orthorhombic PrPd2Al (101) surface (Pnma) by DFT (r2SCAN) (remark: on (101), S next to Pr, H to Pd and Pr) -> r2SCAN H2S* dissociation barrier 0.08 eV, r²SCAN transition state energy for dissociative chemisorption of H2S -0.683 eV
tetragonal Pd5AlGe (101) surface (P4/mmm) by DFT (r2SCAN) (remark: on (101), nearest to Pd) -> r2SCAN H2S* dissociation barrier 0.26 eV, r²SCAN transition state energy for dissociative chemisorption of H2S -0.56 eV, adsorption energy ΔE_ads of H2S dissociated into neighboring fragments, calculated with r2SCAN -1.07 eV